Computed values

Q: What does LAK on r²SCAN geometries give for a Ga atom (neighbours O at 1.80, 1.83, 1.89 and 1.91 Å; nearest metal Zn at 3.04 Å; 2.96 Å from the defect) at interstitial H (charge 0; as H on metal; nearest metals In at 1.8 Å, Ga at 3.0 Å, Ga at 3.6 Å, Zn at 3.6 Å and Zn at 4.3 Å) in amorphous InGaZnO4 of low density (4.75 g/cm³) (remark: a learned potential made the glass; the structure isn't a minimum in HSE06; this form is never the stable one in HSE06)?
A: The s-like net spin within the atom's PAW radius is -0.003 electrons, the on-site p spin magnetisation within the PAW radius is -0.003 electrons and the on-site d spin population (PAW sphere) is 0.001 electrons.